[r²SCAN] Eu2(CN2)Br2 (C2/m): electric field gradient V_zz at N = 1.40 ×10²¹ V/m², EFG asymmetry parameter η at the N site = 0.19, absolute value of eQV_zz/h at the nitrogen nucleus = 0.691 MHz, position of the highest-frequency peak in the nitrogen NQR spectrum = 0.551 MHz, electric field gradient V_zz at Br = 2.06 ×10²¹ V/m², EFG asymmetry parameter η at the Br site = 0.70